PBE0-D3(BJ) on r²SCAN+rVV10 geometries gives the reaction Si-CH3 + HBr → Si-Br + CH4 of one molecule with one Si-CH3 bond in amorphous porous organosilicate (SiCOH) with a 2:3 molar ratio of methyl groups to silicon (Si₂₇C₁₈O₄₅H₅₄ structural model) (site selected for a low-lying product state, Si–C distance 1.84 Å, first shell of 3 O and 1 C for the attacked Si, 3 H and 1 Si for the leaving C, Si–C–neighbor angles 110°, 111°, 111°) (remark: the same calculation in r2SCAN+rVV10 missed its lab check on reaction energies; the glass is a bond-switching model) a reaction energy (relative to the gas-phase molecule and pristine glass, by-product in the gas phase, negative if exothermic) of -1.04 eV.

rev-vdW-DF2//r²SCAN+rVV10 predicts that the reaction InCH3(g) + H* → InH(CH3)* (insertion in a surface bond) at a surface N atom on AlN(0001̄) covered with H (H on three of every four top atoms, 1.00 nm² cell) (remark: not checked against measurements) has an energy barrier relative to the adsorbed reactants of 1.47 eV, an energy of the activated complex with the isolated reactants taken as zero of 0.39 eV and a ΔE‡_rev of 1.13 eV.

r2SCAN predicts that Pt on Ge's site at the 30° Shockley partial in Ge (Fd-3m) (Burgers vector 1/6⟨112⟩, line along ⟨110⟩, glide plane (111), core structure: glide set, with its core atoms paired along the line, one defect per 16.1 Å of line) has a shortest interatomic distance to Pt at the core in charge state -1 of 2.41 Å, a Löwdin Q(Pt), core site, charge state -1 of 0.36 e, a m_Hirshfeld(Pt) at the dislocation core, q = -1 of 0.16 μ_B, a core-centre distance of the minimum-energy site, charge -1 of 2.1 Å and an excess Voronoi volume of its most stable site in the clean dislocation core, for charge state -1 of 8.5 %.

HSE06 predicts that Be incorporated on the Hf sublattice in 1T-hafnium disulphide has a charge-state transition level (0/2−) referenced to the VBM of 0.85 eV and a charge-state transition level (0/2−) under the CBM of 1.01 eV.

r2SCAN predicts that Ti incorporated on the Hf sublattice adjacent to Al incorporated on the Si sublattice in hafnium orthosilicate (I4₁/amd) (energetically preferred configuration in each charge state) (remark: the supercell may bias an open shell's anisotropy; not checked against measurements) has a sensitivity of the defect formation energy to biaxial tensile strain in the (001) plane, charge state +1, electron chemical potential at the VBM of 108 meV/%, a rate of change of the formation energy with uniaxial-stress tensile strain along [100], q = +1, Fermi energy at the valence band edge, lowest value over orientations of 40 meV/% and a strain coefficient of the formation energy (tension positive) for uniaxial loading along [100] with free lateral relaxation, most positive over orientations, charge +1, Fermi level at E_V of 62 meV/%.

LDA predicts that sphalerite-structure GaN:(Zn,Ge) with 16.7 at.% Zn and 16.7 at.% Ge relative to all cations (0 GPa, Ga₃₂Zn₈Ge₈N₄₈ quasirandom supercell, single configuration) (remark: the same calculation in HSE06 missed its lab check) has a theoretical energy band gap (counting any defect levels) of 1.3 eV.

optB88-vdW//rev-vdW-DF2 gives the reaction Ti(CH3)2Cp2* → Ti(CH2)(CH3)Cp2* + H* on Si-terminated C54-TiSi2(111) precovered with 17.6 Ti per nm² (cell cross-section 1.82 nm^2) (remark: the same calculation in rev-vdW-DF2 missed its lab check on clean surfaces' barriers; the program warned about an electronic state; it binds differently on the clean surface) a difference in gas-referenced transition-state energy between the covered and clean surfaces (covered − clean) of -2.33 eV.

binary-encounter-Bethe (BEB) theory on G0W0 levels//ωB97X-D3(BJ) gives gaseous Se(OH)(OMe) (name: hydroxo(methoxo)selenium) (remark: this method missed its lab check) a maximum total electron-impact ionization cross section of 10.9 Å².

collision-limit rate theory on PBE0-D3(BJ)//ωB97X-D3(BJ) gives the gas-phase abstraction Hf(CH3O)4 + Br → Hf(CH3O)3(HCHO) + HBr (remark: not checked against measurements; no saddle was found, and the real rate may be far lower) a log10 of an upper limit on the rate constant (cm³ molecule⁻¹ s⁻¹) at 100 °C in the high-pressure limit of -9.7, a log10 of an upper limit on the rate constant (cm³ molecule⁻¹ s⁻¹) at 200 °C in the high-pressure limit of -9.5, a log10 of an upper limit on the rate constant (cm³ molecule⁻¹ s⁻¹) at 300 °C in the high-pressure limit of -9.5 and a log10 of an upper limit on the rate constant (cm³ molecule⁻¹ s⁻¹) at 400 °C in the high-pressure limit of -9.4.

B3LYP-D4/C-PCM with no outer waters gives the aqueous species Ru(C₆H₅N₃)₂(H₂O)₄³⁺ (octahedral, doublet, ligand bound by 2 ring N, protonated at ring N ×2; ligand, in any protonation state: benzotriazole) a largest harmonic wavenumber of 3784 1/cm.

HSE06 predicts that N incorporated on the O sublattice adjacent to N incorporated on the O sublattice in indium gallium zinc oxide (P2/m) (Ga and Zn ordered in rows, charge -1, spin 1/2, on the O site with 2 Ga and 2 Zn at a mean 2.03 Å and the O site with 2 Ga and 2 Zn at a mean 2.03 Å, about C1 symmetry, nucleus: N with 2 Ga at 1.86 to 1.87 Å and 2 Zn at 1.94 to 2.07 Å, part of the defect, 3.32 Å from the atom with the most spin) has a ¹⁴N isotropic hyperfine coupling constant of -0.37 MHz, a ¹⁴N anisotropic hyperfine constant b (A∥ = a + 2b) of 0.27 MHz, an e²Qq/h (¹⁴N) of -1.68 MHz, a quadrupolar asymmetry parameter η_Q of 0.50, a Voronoi atomic spin population ρ of 0.003 electrons and a N_p↑ − N_p↓ in the atom's PAW sphere of 0.002 electrons.

optB88-vdW//rev-vdW-DF2 gives the dissociation of adsorbed HCOOH into adsorbed COOH and H on (CH₃)₃CN-precovered Mo(110) (1.7 (CH₃)₃CN per nm²) (cell cross-section 1.75 nm^2) (remark: the same calculation in rev-vdW-DF2 missed its lab check on clean surfaces' barriers) a forward barrier E_a,fwd, referenced to the adsorbed reactant of 0.43 eV and a reverse reaction barrier with respect to separately adsorbed products of 0.89 eV.

B3LYP-D4/C-PCM with 12 explicit outer waters predicts that [Mn(C₂O₄)(OH)(H₂O)₃]⁻(aq) (octahedral, sextet, ligand bound by 2 carboxyl O; ligand, in any protonation state: oxalate) has a ⟨r(Mn–O_carboxyl)⟩ of 2.213 Å, a d_avg(Mn–OH) of 2.108 Å, an average Mn–O distance to the coordinated water molecules of 2.272 Å, a total number of HBs donated to the outer solvating waters of 6 and a count of accepted hydrogen bonds from outer-sphere water of 8.

r²SCAN ΔSCF on r²SCAN+rVV10 geometries predicts that a C atom (in C8H13Pt; bonded to 3 H and Pt, and to 2 Ta of the surface) of reacted Pt(MeCp)Me3 (split into C8H13Pt (on Ta) and CH3 (on Ta)) on adsorbate-free Ta (110) facet (surface coverage 0.81 nm⁻²) (remark: its lab check passed, but had no case like this; other products may be lower) has a C 1s BE (vs. E_F, one-point calibration to experiment) of 283.99 eV.

PBEsol ΔSCF on r²SCAN+rVV10 geometries predicts that an S atom (in SH; bonded to H, and to In of the surface) of the adsorbed product of the step H2S → SH* + H* (H2S dissociates at a bond to H) on pristine InP(110) (surface coverage 0.68 nm⁻²) (remark: its lab check passed, but had no case like this; the product may have lower forms) has a binding energy E_b of the sulfur 2p3/2 level with respect to the vacuum level of the surface without adsorbates (calibrated to one measured line) of 166.16 eV.

detailed balance with unit sticking on RPBE//rev-vdW-DF2 gives Al(N(CH₃)₂)I2 adsorbed on the aluminum-terminated (110) face of D0₂₃-type ZrAl₃ (remark: the same calculation in rev-vdW-DF2 missed its lab check on binding energies; some starts fell apart, so it may be short-lived) a lg(k_des/s⁻¹) at T = 200 °C of 3.4, a lg(k_des/s⁻¹) at T = 300 °C of 6.0 and a lg(k_des/s⁻¹) at T = 400 °C of 7.9.